polar orthorhombic (Pca21) ZrO2 with Se on 3.12% of the anion sites (σ = 0, Zr32O62Se2 supercell) was studied in r2SCAN+rVV10, where its density ρ equals 6.101 g/cm^3 and its effective polar phonon wavenumber equals 285 1/cm.
An ordered alloy with tungsten at a site fraction x = 1/16 on the copper sublattice of copper [#225] (neutral Cu15W cell with Im-3m symmetry, [110] tension, lateral contraction and shears free to relax) was studied in r2SCAN (remark: not checked against measurements; earlier instabilities weren't tested), where its ideal tensile strength σ_ideal at the first Cauchy stress maximum equals 4.70 GPa, its engineering strain at the peak of the tensile stress–strain curve equals 6.9 % and its relative change in theoretical tensile strength σth vs. the pure host equals -13.5 %.
Within r2SCAN+rVV10//rev-vdW-DF2, the elementary step SiH4* → SiH3* + H* on NiSi2(111) (Si termination) with CO pre-adsorbed at 7.8 per nm² (simulation cell of 1.15 nm² in the surface plane) (remark: the same calculation in rev-vdW-DF2 missed its lab check on clean surfaces' barriers; the layer has a lower arrangement that the search missed; counts from the reactant's rearranged layer; the top may be too high, as its layer is in a higher form than the reactant's; the layer is metastable; only an estimate, as no saddle converged) is found to have an Ea,app (from the gas-phase reactant) of 0.42 eV.
Substitutional Fe on the Pb site in PZT 50/50 [#160] (site 3a, first shell 9 × O at 2.77 Å on average, in the dopant's best-case growth limit, with Fe at -0.53 eV and Pb at 0 eV versus their elemental reference phases) was studied in r2SCAN with HSE06 band edges (remark: a lower state may be missing; not checked against measurements), where its formation energy ΔEf with the Fermi level at the center of the bandgap equals 1.27 eV.
A Hf atom (in C9H24HfN3; bonded to 3 N, and to 3 O of the surface) of the adsorbed product of the step O-H* + Hf(NEtMe)4 → O-Hf(NEtMe)3* + HNEtMe on (-111) face of monoclinic-phase ZrO2 hydroxylated to 2.3 terminal and 2.3 bridging OH nm⁻² with 2.3 coadsorbed H2O nm⁻² (coverage 0.75 × 10¹⁴ cm⁻²) was studied in r2SCAN on r2SCAN+rVV10 geometries (remark: the product may have lower forms), where its ground-state QTAIM charge of Hf equals 2.53 e, its Q_Bader of Hf (final state, incl. core-hole charge) equals 2.56 e and its core-hole-induced increase in the adsorbate's Bader electron count (overestimates CT) equals 0.34.
Within HSE06, substitutional Al on the Hf site next to a missing O atom in monoclinic hafnia (O site, CN = 4 (Hf), d_avg = 2.20 Å, M = 0 μB (q = -1), 1 μB (q = -2)) (remark: the pair isn't bound at some charges; from an extrapolated curve; such barriers missed their lab check, and real ones can be far lower) is found to have a ΔEb for e⁻ capture (Marcus), initial charge state -1 of 0.14 eV.
The reaction C2H5* → H* + C2H4(g) (β-hydride elimination; the group's β H atom goes to a surface N atom that is three or more bonds from its site) at two bonded surface atoms (In-C2H5 and N-H) on otherwise clean InN(10-10) (1.61 nm² cell) was studied in r2SCAN+rVV10, where its ZPVE correction to the activation barrier equals -0.19 eV and its ΔE_ZPE of the reaction, with the products at infinite separation equals -0.08 eV.
the aqueous cleavage of the Si-Sb bond of SiH2(OH)-SbH2 (a cluster model of antimony-doped silicon) by HF2⁻ with NH4⁺ (3 extra explicit H2O, [preassociated etchant] = 1 M, associative mechanism) was studied in ωB97M-V/SMD//B3LYP-D4 (remark: this method missed its lab check), where its electronic energy change on forming the reactant complex from the isolated reactants equals -27.6 kJ mol⁻¹, its electronic energy of the Si–F bond-forming first transition state with respect to the separated reactants equals -13.0 kJ mol⁻¹, its ΔE_elec of the first intermediate (adduct) vs. separated reactants equals -22.9 kJ mol⁻¹, its electronic energy of the silicon–antimony bond cleavage transition state (TS2) referenced to the infinitely separated reactants equals -16.9 kJ mol⁻¹, its electronic energy of IM2 (bond cleaved, new group attached to the centre) with respect to the isolated reactants equals -21.5 kJ mol⁻¹ and its ΔEel of the H-transfer transition state TS3 vs. separated reactants equals -21.9 kJ mol⁻¹.
Within r2SCAN+rVV10, scandium-doped ZrO2 in the polar Pca2_1 phase, Sc on 12.5% of cation sites with compensating V_O on 3.12% of O sites ((001) film, +2% biaxial strain, Zr28Sc4O62 SQS cell, homogeneous polarization switching via the tetragonal phase) (remark: not checked against measurements; the polar phase is strongly distorted; the tetragonal structure is distorted) is found to have a reaction energy of polarization switching, E_final − E_initial, without dopant rearrangement of 4.1 meV per formula unit and a Ps along c (ΔP/2) of 34.9 μC/cm2.
Within DD-RSH-CAM + a hydrogenic model with r2SCAN's band mass, an interstitial Cu atom in ordered Mg0.5Zn0.5O [#26] (alloy with an ordered atomic arrangement) (remark: a lower state may be missing; less sure for a partly filled d or f shell; the host's gap may be too wide; this method missed its lab check) is found to have a donor level (0/+1) above Ev of 5.65 eV and a donor level (0/+1) below Ec of 0.08 eV.
Within RPBE on r2SCAN geometries, Be impurity in scandium trialuminide [#221] (rich limits from the elemental reference phases or the onset of spontaneous vacancy formation, neglecting secondary compound phases) (remark: the same calculation in r2SCAN missed its lab check) is found to have an activation energy for Al-vacancy-mediated diffusion at equilibrium under Al-rich conditions, referenced to the most stable site of 2.36 eV and an activation energy for Al-vacancy-mediated diffusion at equilibrium under Sc-rich conditions, referenced to the most stable site of 1.78 eV.
Within PBEsol, a supported Ni_3 cluster on the θ-TaN(0001) surface with a complete NH layer in the next N positions (best structure from the search, no reaction with the substrate) (remark: the same calculation in r2SCAN+rVV10 missed its lab check; a much lower form counts as reacted only by a slightly stretched bond; rests on an intact structure that is metastable against reacting with the surface; an idealized termination) is found to have an adatom detachment energy (one atom, final state an isolated adatom) of 2.67 eV.